Calculated properties

formula; case; method; remark; result
amorphous SiO2 with 4.1 OH per nm²; "reaction O-H* + Hf(OtBu)4 → O-Hf(OtBu)3* + tBuOH (Hf(OtBu)4 = tetrakis(tert-butoxo)hafnium) at a full inhibitor layer of bis(dimethylamino)dimethylsilane (bound by SiMe2(NMe2)2 + H* → SiC4H12N* + C2H7N; 2.1 per nm²), 1.45 nm² cell, gas at 10 Pa"; transition-state theory on ωB97M-V//r2SCAN+rVV10; "not checked against measurements; crowded by its periodic images; one patch of a glass that a learned potential made; the slab has a lower form; with estimated vibrations"; "log10 of the net rate per site in s⁻¹ at 150 °C, ignoring competing reactions -9.6; log10 of the net rate per site in s⁻¹ at 250 °C, ignoring competing reactions -9.0; log10 of the net rate per site in s⁻¹ at 350 °C, ignoring competing reactions -8.5"
a-Si3N4 surface bearing 4.3 NH2 groups and 4.3 NH groups per nm²; "reaction [C11H19O2]* + MoO2Cl2 → Cl* + [C11H19O2]MoO2Cl at a full inhibitor layer of 2,2,6,6-tetramethyl-3,5-heptanedione (enol) (bound by Hthd + NH2* → C11H19O2* + NH3; 1.7 per nm²), in-plane cell area 1.16 nm², pressure of the gas 10 Pa"; transition-state theory on HSE06-D3(BJ)//r2SCAN+rVV10; "not checked against measurements; from a constrained structure, not a true saddle; its edge-sharing tetrahedra may be unusually reactive; one patch of a glass that a learned potential made; the final products' energy is unknown; the slab has a lower form; with estimated vibrations"; "log10 of the net rate per site in s⁻¹ at 250 °C, ignoring competing reactions -29.8; log10 of the net rate per site in s⁻¹ at 400 °C, ignoring competing reactions -23.2; log10 of the net rate per site in s⁻¹ at 550 °C, ignoring competing reactions -19.0"